Simulation summary

HSE06 gives In5AlAs6 in No. 115 a calculated min. direct gap of 0.714 eV.
HSE06 predicts that BaSrTe2 in No. 123 (under uniaxial strain of -1% in the [001] direction) has a calculated min. direct gap of 2.370 eV.